Compound, System, Functional, Result
"gaseous GaC8H17O2, the monomer of Ga2(C4H7O2)2(Et)4 (C4H7O2 has SMILES CC(=O)C(C)[O-])", "from the crystal with space group P-1, 2 formula units per primitive cell, hypothetical packing copied from the Al analogue, an ordered model of a disordered crystal", rev-vdW-DF2, electric dipole moment 3.66 D
isolated neutral Ba–Lu diatomic system, "lowest state identified, negative values mean the lutetium end is negative", scalar-relativistic r²SCAN, dipole moment at a separation of 2.6 Å -5.80 D; dipole moment at a separation of 2.8 Å -5.17 D
gaseous SiBr4, -, PBE0-D3(BJ), μ 0.00 D; HOMO energy -8.65 eV; calculated ΔE_HOMO-LUMO 6.90 eV; zero-point vibrational energy 13.7 kJ/mol; entropy S°(T) at T = 298 K 375 J/(mol K)
isolated neutral He–Cl diatomic system, "lowest state identified, negative values mean the chlorine end is negative", scalar-relativistic r²SCAN, dipole moment at a separation of 2 Å -0.37 D; dipole moment at a separation of 2.2 Å -0.23 D; dipole moment at a separation of 2.4 Å -0.14 D; dipole moment at a separation of 2.6 Å -0.09 D
gaseous NiFCl, name: chlorofluoronickel, ωB97M-V without VV10//ωB97X-D3(BJ), electric dipole moment 0.60 D
gaseous BF2Cl, -, PBE0-D3(BJ), molecular dipole moment 0.27 D; HOMO level -9.93 eV; calculated E_gap (HOMO-LUMO) 9.64 eV; ZPVE 28.5 kJ/mol; entropy at 298 K and standard pressure 276 J/(mol K); wavenumber of the strongest IR-active mode in the harmonic approximation 1257 1/cm
gaseous Ru(CH3)F4, -, ωB97X-D3(BJ), electric dipole moment 2.57 D
gaseous SiHI2OCH3, -, ωB97X-D3(BJ), electric dipole moment 1.32 D
gaseous ZnH(NEtMe), name: (ethylmethylamido)hydridozinc, ωB97M-V without VV10//ωB97X-D3(BJ), electric dipole moment 0.48 D
gaseous Al(C2H5)2(HCOO), -, ωB97X-D3(BJ), electric dipole moment 0.96 D
an isolated pair of neutral He and Y atoms, "lowest electronic state found, positive if the Y end is positive", scalar-relativistic r²SCAN, dipole moment at a separation of 2.2 Å -1.35 D; dipole moment at a separation of 2.4 Å -1.28 D; dipole moment at a separation of 2.6 Å -1.13 D; dipole moment at a separation of 2.8 Å -0.95 D; dipole moment at a separation of 3 Å -0.76 D; dipole moment at a separation of 3.25 Å -0.56 D
gaseous WClBr3, name: tribromochlorotungsten, ωB97M-V without VV10//ωB97X-D3(BJ), electric dipole moment 0.05 D